Computed values

According to r²SCAN on r²SCAN+rVV10 geometries, a C atom (in a molecule with no bond to the surface; bonded to H, 2 C and Ru; one of 4 alike) of intact adsorbed tricarbonyl(1,3-cyclohexadiene)ruthenium on amorphous SiO2 with 4.1 OH per nm² (coverage 0.69 per nm²) (remark: one small patch, and a learned potential made the glass; the surface is metastable, as it has a lower form) has a net Bader charge of the carbon atom in the ground state of -0.17 e, a QTAIM charge of C in the presence of the core hole, including the hole's charge of -1.17 e, a core-hole-induced increase in the adsorbate's Bader electron count (overestimates CT) of 0.05 and a spread of the C 1s initial-state shifts across like atoms (highest minus lowest) of 0.43 eV. According to r²SCAN+rVV10, the band of the skeletal bend at N bonded to two C and Si (mixed with the motion of the slab's own bonds; skeletal bend at Si bonded to N and three Si; the lower in wavenumber of 2 such; one mode per cell) at the reacting site after the step Hf(NEtMe)4 → Hf(NEtMe)3* + NEtMe* on adsorbate-free Si(100) with tilted dimers in a p(2×2) arrangement (cell area 1.2 nm²) (remark: the product may have lower forms; less sure, as it couples to atoms that were held) has a relative contribution of the named vibration to the band of 31 %. At the transition-state theory on RPBE//r²SCAN+rVV10 level, the etch step (*Ge)(*GeH)(*Si)Si(OH) + HF(g) + HF(g) → (*GeH)(*Si)SiF(OH) + *GeH + HF(g) (HF breaking the Si-Ge back bond, with a second HF as the proton's relay) on Si0.5Ge0.5(100) surface with OH on the Si atom and H on the Ge atom of every dimer, on alternating sides of the dimer row (Si site with initial bond lengths Si–O 1.66 Å, Si–Si 2.36 Å, Si–Ge 2.39 and 2.47 Å, cleavage of the 2.39 Å bond, 1.22 nm² surface cell) (remark: r2SCAN+rVV10 missed its lab check on barriers; one random arrangement of the alloy) shows a log₁₀ of the surface reaction rate constant k (s⁻¹) from the adsorbed state at 25 °C of -11.2, a log₁₀ of the surface reaction rate constant k (s⁻¹) from the adsorbed state at 250 °C of -0.9 and a log₁₀ of the surface reaction rate constant k (s⁻¹) from the adsorbed state at 600 °C of 4.6. According to DFT-LDA, wurtzite AlN co-doped with Zn (16.7% of cation sites) and Si (16.7% of cation sites) (cell relaxed to zero stress, single Al32Zn8Si8N48 SQS, all units switched together via the layered hexagonal phase) (remark: not checked against measurements) has an activation barrier for ferroelectric switching of 293.4 meV per formula unit, an energy of the polarization-reversed state with respect to the starting state, for a fixed dopant arrangement of 0.1 meV per formula unit and a Ps = ΔP/2 along the c axis of 139.8 μC/cm2. At the r2SCAN meta-GGA level, a Zn atom (with a share of the trapped electrons; neighbours O at 2.05, 2.14 and 2.14 Å; nearest metal Ga at 2.46 Å; 2.31 Å from the defect) at interstitial H (charge -1; as a hydroxyl; nearest metals Ga at 2.3 Å, Zn at 2.3 Å, Zn at 2.4 Å, Zn at 2.6 Å and Zn at 2.7 Å) in amorphous gallium-zinc oxide (1:2 Ga:Zn) (remark: not checked against measurements; a learned potential made the glass; metals trap two of the electrons, and in HSE06 such forms are almost never as stable as charge +1; includes a lasting rearrangement of the glass; without the cell's charged background, about 0.2 eV higher per unit of positive charge; with the core hole its sign may differ) shows an initial-state Zn 1s core-level binding energy shift relative to the Zn average in the defect-free film of 0.39 eV and an initial-state contribution to the Zn 1s binding energy shift, referenced to the same atom with no defect present of 0.32 eV. According to HSE06-D3(BJ)//r²SCAN+rVV10, the etch step *GaBr + *O + HBr(g) → *GaBr-Br + *O-H (HBr splitting its H-Br bond; once the site has reacted with 1 HBr) on bare amorphous InGaZnO4 (at a site with one Ga that starts bonded to O at 1.83, O at 1.86, O at 1.87 and Br at 2.28 Å, 1.16 nm² cell) (remark: one patch of a glass that a learned potential made) has a calculated electronic gap of the starting thin slab model, counting surface states of 2.85 eV, a vacuum-aligned HOMO level of the starting slab of -8.16 eV and a lowest unoccupied orbital energy of the initial slab on the absolute vacuum scale of -5.31 eV. According to r2SCAN meta-GGA, the (321) twin boundary in rutile SnO2 has a distance from the center of the largest interstitial hole to the nearest nucleus of 2.10 Å. At the transition-state theory on rev-vdW-DF2//r²SCAN+rVV10 level, bis(ethylcyclopentadienyl)ruthenium adsorbed on a full inhibitor layer of acetic acid (bound by AcOH → C2H3O2* + ½ H2; 7.6 per nm²), less one molecule per cell, on clean Ru(0001) surface (A = 1.57 nm², P = 10 Pa) (remark: not checked against measurements; with estimated vibrations) shows a log₁₀ of the equilibrium fractional surface coverage of the undissociated molecule at 250 °C, reactions excluded of -10.1. At the r²SCAN ΔSCF level, a Zn atom (neighbours O at 2.00, 2.03 and 2.04 Å; H at 1.70 Å; nearest metal Zn at 3.08 Å; 1.7 Å from the defect) at an O vacancy holding two H (charge 0; as two H on metals; the missing O was bonded to 1 In and 3 Zn; nearest metals Zn at 1.9 Å, Zn at 2.1 Å, In at 2.1 Å, Zn at 2.8 Å and Zn at 3.3 Å) in amorphous multicomponent oxide with In, Ga and Zn cations in a mole ratio of 3:1:1 (remark: not checked against measurements; a learned potential made the glass) shows a Zn 2p core-level shift (CLS) from the mean Zn binding energy in the pristine film of 0.27 eV. According to PBEsol ΔSCF on r²SCAN+rVV10 geometries, a surface Cu atom (bonded to 9 Cu, and to Cl of the adsorbate; level with the adsorbate-free surface's top heavy atom; one of 7 alike) beside the adsorbed product of the step MoCl5 → MoCl4* + Cl* on clean Cu(111) surface (at a coverage of 1.14/nm²) (remark: its lab check passed, but had no case like this; the product may have lower forms) has a Cu 2p3/2 binding energy (referenced to the Fermi level, calibrated to one measured line) of 932.62 eV and a ΔBE(Cu 2p3/2) vs. the substrate peak of -0.19 eV. According to DFT-LDA, (Zn, H) co-doped anatase TiO2 (1 Zn_Ti + 2 H_i in 8 f.u.) (relaxed to zero stress, lowest-energy configuration sampled, SG P1, axes as in ideal anatase, a ≤ b) (remark: the same calculation in r2SCAN+rVV10 missed its lab check) has an a-axis soft-mode frequency of 126 cm-1, an ω_soft (E ∥ b) of 128 cm-1, a soft-mode wavenumber along c of 295 cm-1, a relative contribution of the soft mode to the lattice dielectric constant along a of 0.16, a ratio of the soft-mode dielectric strength to the ionic permittivity along b of 0.15 and a c-axis soft-mode contribution normalized to the c-axis ionic dielectric constant of 0.28. According to BEEF-vdW on rescaled rev-vdW-DF2 geometries, As incorporated at one Si lattice site lying 4.2 Å under the mixed Ru/Si termination of CsCl-type RuSi(110) (remark: the same calculation in rev-vdW-DF2 missed its lab check on pure metals) has a substitution energy of As for Si (As referenced to gas-phase AsH3 minus 3/2 H2, Si to solid Si) of 0.75 eV. According to DFT (PBEsol), S substituting for Si at the coincidence interface of tetragonal MoSi2(110) with β-Si3N4(0001) (one impurity atom per 0.53 nm², near-coincidence match of 3:1 surface cells, in-plane rotation 29.9°, misfit accommodated by straining Si3N4 3.1% and 2.8%) (remark: the same calculation in r2SCAN missed its lab check; an idealized interface, with no sites tried inside the Si3N4; the fracture surfaces are metastable) has a ΔW_sep per solute atom (Rice-Wang), solute on the MoSi2 fracture surface, negative for embrittlement of 0.35 eV. According to RPBE//rev-vdW-DF2, CH3C(CH3)NH* → CH3C(CH3)N* + H* on Mo(111) has an activation barrier relative to the adsorbed reactant of 0.99 eV and an ETS − E(gas-phase reactant) of 0.15 eV. At the RPBE on rescaled r²SCAN geometries level, F migration by the interstitial mechanism in NiAl (Pm-3m) (remark: not checked against measurements) shows an activation barrier for 3D migration neglecting zero-point vibrational energy of 0.29 eV and a 3D diffusion barrier with r2SCAN zero-point correction of 0.28 eV. According to r²SCAN+rVV10, SiH4 adsorbed on α-Al2O3(1-102) fluorinated to 8.2 terminal (μ1) F and 8.2 bridging F per nm² (intact molecule, surface coverage 0.82 nm^-2) (remark: the surface is metastable, as it has a lower form) has a Bader net charge on the adsorbed molecule or its fragments of 0.03 e and a vacuum level shift ΔE_vac due to adsorption of -0.11 eV. At the r2SCAN meta-GGA level, a Ga atom (with a share of the trapped electrons; neighbours O at 1.86, 1.91 and 1.96 Å; nearest metal In at 3.05 Å; 1.78 Å from the defect) at an O vacancy (charge 0; the missing O was bonded to 1 In and 2 Ga; nearest metals In at 1.7 Å, Ga at 1.8 Å, Ga at 2.5 Å, Ga at 3.3 Å and In at 3.4 Å) in amorphous In-Ga oxide (In:Ga = 2:1) (remark: such values missed their lab check; a learned potential made the glass; includes a lasting rearrangement of the glass) shows a ⁷¹Ga C_Q of -12.8 MHz and an electric field gradient asymmetry parameter of 0.59. At the r²SCAN+rVV10 level, Sc-doped wurtzite AlN with Sc on 50% of cation sites ((0001) film, -3% biaxial strain, Al24Sc24N48 SQS cell, homogeneous polarization switching via the h-BN-like structure) (remark: not checked against measurements) shows an activation barrier for ferroelectric switching of 249.6 meV per formula unit and an energy of the polarization-reversed state with respect to the starting state, for a fixed dopant arrangement of 2.5 meV per formula unit. At the RPBE ΔSCF on r²SCAN+rVV10 geometries level, an N atom (bonded to H, N and C, and to W of the surface) of intact adsorbed 1,2,4-triazole on bare W(110) (coverage 0.88 per nm²) (remark: not checked against measurements) shows a core-level N 1s binding-energy shift (relative to N bonded to H, C and N in gaseous triazole, after adding the adsorbate-free surface's work function) of -2.30 eV. At the ωB97M-V//ωB97X-D3(BJ) level, gaseous Ni(iPr-amd) (name: (N,N'-diisopropylacetamidinato)nickel) (remark: not checked against measurements) shows a vertical ionization energy of 6.47 eV, an IE_ad of 6.29 eV and an EA (vertical) of 0.15 eV. At the DFT (PBEsol) level, N migration by the interstitial mechanism in HfSiO4 (I41/amd) (path: the lowest for long-range travel along one line, charge -3) (remark: a rival form or path lies close; not checked against measurements) shows a migration volume (positive if pressure raises the barrier) of -4.9 Å^3, a dE_m/dε for in-plane biaxial strain, (001) plane (ε > 0 in tension) of 144 meV/%, a minimum strain derivative of the migration barrier over orientations, uniaxial stress along [100] (tensile strain positive) of 67 meV/% and a highest change in migration barrier per unit tensile strain over all orientations, uniaxial stress along [100] of 69 meV/%. According to r²SCAN + Boltzmann transport with a constant relaxation time, fcc aluminum (geometry optimized at the r²SCAN level) (remark: this method missed its lab check on Hall coefficients for a constant mean free path) has an ordinary Hall coefficient R0 in the weak-field limit at 295 K (negative for electron-like carriers) of 0.010 ×10⁻¹⁰ m³/C. At the RPBE on rescaled rev-vdW-DF2 geometries level, subsurface interstitial H under the Al-terminated Al3Ti(110) surface (1.4 H atoms/nm², most stable site up to 2.15 Å deep) (remark: the same calculation in rev-vdW-DF2 missed its lab check on pure metals) shows a ΔE_abs for ½ H2(g) → H(abs) (exothermic negative) of 0.29 eV and a relative energy vs. surface H of 0.28 eV. At the HSE06 ΔSCF on r²SCAN geometries level, a random atom in amorphous indium-zinc oxide (1:5 In:Zn) (no defects) (remark: not checked against measurements; a learned potential made the glass) shows an O 1s core-level binding energy shift relative to the O average in the defect-free film (maximum over 16 sites) of 0.68 eV, an O 1s ΔBE spread (1σ over 16 sites) of 0.35 eV, a mean core-level binding-energy shift ΔEB of O 1s (3 sites bonded to 2 In and 2 Zn, zero at the O average of the defect-free film) of -0.24 eV, a mean core-level binding-energy shift ΔEB of O 1s (7 sites bonded to 1 In and 3 Zn, zero at the O average of the defect-free film) of 0.21 eV, a ΔEB(O 1s) relative to the O average in the defect-free film (mean of the 5 sites coordinated to 4 Zn) of -0.01 eV and a mean shift in Zn 2p core-electron binding energy (ΔCEBE) across 4 sites, measured from the zinc average in the defect-free film of 0.06 eV.